HfZr2CN2 (P3m1) by PBEsol → formation energy per atom -1.67 eV/atom
SnSSe, atomically thin sheet, -0.8% in-plane biaxial strain by PBE (remark: doubtful) → ionisation energy 6.52 eV
Tc2Al (I4/mmm), -1.5% strain applied along the [001] axis by PBEsol → lowest q = 0 optical phonon frequency ν_opt (minus sign if imaginary) 272.3 cm^-1
CdSn3O4, atomically thin sheet, -1% in-plane uniaxial strain perpendicular to the shortest lattice vector by HSE06@PBE (remark: doubtful) → ionisation energy 5.09 eV